DFT results

tetragonal PtNi<sub>2</sub>Ga (I-4m2), at 5 GPa / r2SCAN / density of states within about 0.2 eV of the Fermi level: 1.214 states/eV per atom / mean Fermi velocity: 2.266 10⁵ m/s
Cr4AuGeC2 (P-6m2) / PBEsol+SOC / density of states within about 0.2 eV of the Fermi level: 0.962 states/eV per atom
ZrFeCo4 (F-43m) / r2SCAN / density of states within about 0.2 eV of the Fermi level: 0.746 states/eV per atom / spin polarisation near the Fermi level: -44.80 % / largest spin moment on one atom: 3.107 μB / orbital moment of the most magnetic element: 0.075 μB
rhombohedral IrCo<sub>4</sub>Ni<sub>2</sub> (R3m), -2% biaxial strain in the (0001) plane / BEEF-vdW / density of states within about 0.2 eV of the Fermi level: 1.128 states/eV per atom / spin polarisation near the Fermi level: -51.42 % / largest spin moment on one atom: 1.715 μB
cubic CaPd<sub>5</sub> (F-43m), on the lattice of SrPd5 / HSE06 / density of states within about 0.2 eV of the Fermi level: 0.562 states/eV per atom
Sc4Sb2AsP (P-3m1) / HISS / density of states within about 0.2 eV of the Fermi level: 0.124 states/eV per atom
tetragonal Y<sub>2</sub>Pd<sub>2</sub>In (P4/mbm) / PBEsol / density of states within about 0.2 eV of the Fermi level: 0.524 states/eV per atom
trigonal SnGeSe<sub>3</sub> (P-31m) / r2SCAN / density of states within about 0.2 eV of the Fermi level: 0.401 states/eV per atom
tetragonal ordered BaMg<sub>0.75</sub>Zn<sub>0.25</sub> (P4/mmm), +2.4% biaxial strain in the (001) plane, other dimensions held / HSE06 / density of states within about 0.2 eV of the Fermi level: 0.799 states/eV per atom / energy relative to the unstrained cell: 5.388 meV/atom / mean in-plane stress, positive in tension: 0.867 GPa
hexagonal Hf<sub>6</sub>FeGa<sub>2</sub> (P-62m), at 8 GPa / TPSS / density of states within about 0.2 eV of the Fermi level: 1.021 states/eV per atom
W3Mo4 (Fmm2), +1.6% uniaxial strain along [001], other dimensions held / PBEsol / density of states within about 0.2 eV of the Fermi level: 0.584 states/eV per atom / energy relative to the unstrained cell: 5.414 meV/atom / uniaxial stress, positive in tension: 7.217 GPa
NbPt2Al5 (I4/mmm) / PBEsol / density of states within about 0.2 eV of the Fermi level: 0.418 states/eV per atom / shear modulus (Hill average): 66.92 GPa / Young's modulus (Hill average): 174.0 GPa / elastic constant C11: 217.2 GPa / elastic constant C12: 85.46 GPa / elastic constant C13: 118.3 GPa
cubic Li<sub>3</sub>MgO (Pm-3m) / HSE06 / density of states within about 0.2 eV of the Fermi level: 0.399 states/eV per atom / shear modulus (Hill average): 13.73 GPa / Young's modulus (Hill average): 36.80 GPa / elastic constant C11: 51.65 GPa / elastic constant C12: 31.63 GPa / elastic constant C44: 16.97 GPa
orthorhombic V<sub>4</sub>Ni (Fmmm) / r2SCAN / density of states within about 0.2 eV of the Fermi level: 1.324 states/eV per atom
tetragonal BaCoO<sub>2</sub> (P4/nmm) / r2SCAN (remark: not the ground state) / density of states within about 0.2 eV of the Fermi level: 0.541 states/eV per atom / spin polarisation near the Fermi level: -99.97 % / largest spin moment on one atom: 2.541 μB
orthorhombic LaCrC<sub>2</sub> (Amm2), at 8 GPa / BLYP / density of states within about 0.2 eV of the Fermi level: 0.375 states/eV per atom / mean Fermi velocity: 2.322 10⁵ m/s / spin polarisation near the Fermi level: 0.31 % / largest spin moment on one atom: 1.323 μB
Co2Pd6Ni (Fmmm), -0.75% biaxial strain in the (001) plane / PBEsol / density of states within about 0.2 eV of the Fermi level: 1.034 states/eV per atom / spin polarisation near the Fermi level: -65.86 % / largest spin moment on one atom: 2.018 μB / energy relative to the unstrained cell: 1.215 meV/atom / mean in-plane stress, positive in tension: -2.000 GPa
tetragonal Ti<sub>2</sub>WMn<sub>3</sub> (P4/mmm) / BEEF-vdW / density of states within about 0.2 eV of the Fermi level: 0.614 states/eV per atom / spin polarisation near the Fermi level: -33.86 % / largest spin moment on one atom: 0.634 μB
Cu2HgGeSe3Te (Cm), +1.2% uniaxial strain along [010] / vdW-DF-cx / density of states within about 0.2 eV of the Fermi level: 0.058 states/eV per atom
rhombohedral Sc<sub>2</sub>InO (R-3m), at 3 GPa / MS1 / density of states within about 0.2 eV of the Fermi level: 0.299 states/eV per atom / mean Fermi velocity: 5.072 10⁵ m/s
rhombohedral ReMoS<sub>2</sub>Se<sub>2</sub> (R3m) / SG4 / density of states within about 0.2 eV of the Fermi level: 0.658 states/eV per atom
orthorhombic BaAg<sub>2</sub>SnSe<sub>2</sub>Te<sub>2</sub> (Fmm2) / WC / density of states within about 0.2 eV of the Fermi level: 0.023 states/eV per atom
C54 TiGe<sub>2</sub>, +1% biaxial strain in the (010) plane, other dimensions held / HSE06 / density of states within about 0.2 eV of the Fermi level: 0.281 states/eV per atom / energy relative to the unstrained cell: 3.586 meV/atom / mean in-plane stress, positive in tension: 3.654 GPa
Sc3CoZn2 (P4/mmm) / LDA / density of states within about 0.2 eV of the Fermi level: 0.803 states/eV per atom / largest spin moment on one atom: 0.000 μB
orthorhombic Hf<sub>3</sub>Ta<sub>3</sub>Si<sub>4</sub> (Amm2) / LDA / density of states within about 0.2 eV of the Fermi level: 0.310 states/eV per atom
tetragonal Pt<sub>4</sub>Rh (I4/m), on the lattice of Co4Rh / vdW-DF-cx / density of states within about 0.2 eV of the Fermi level: 1.277 states/eV per atom
rhombohedral SrPdCuZn (R3m), on the lattice of SrNiCuZn / PBEsol / density of states within about 0.2 eV of the Fermi level: 0.393 states/eV per atom / mean Fermi velocity: 6.392 10⁵ m/s
CeTi2B2 (I4/mmm) / r2SCAN / density of states within about 0.2 eV of the Fermi level: 1.174 states/eV per atom
cubic PtTi<sub>7</sub> (Fm-3m) / r2SCAN (remark: doubtful: the average over energy may be far from the value at the Fermi level itself, and can even change the other way) / density of states within about 0.2 eV of the Fermi level: 1.565 states/eV per atom
CuIn2Bi (R3m) / PBEsol+D3(BJ) / density of states within about 0.2 eV of the Fermi level: 0.445 states/eV per atom / mean Fermi velocity: 8.968 10⁵ m/s
trigonal Ba<sub>2</sub>NiZn<sub>3</sub>Si<sub>2</sub> (P3m1) / r2SCAN / density of states within about 0.2 eV of the Fermi level: 0.404 states/eV per atom / shear modulus (Hill average): 24.05 GPa / Young's modulus (Hill average): 62.95 GPa / elastic constant C11: 110.4 GPa / elastic constant C12: 52.08 GPa / elastic constant C13: 28.78 GPa
cubic Cs<sub>2</sub>CoF<sub>6</sub> (Fm-3m) / PBEsol / density of states within about 0.2 eV of the Fermi level: 0.898 states/eV per atom / spin polarisation near the Fermi level: -100 % / largest spin moment on one atom: 0.790 μB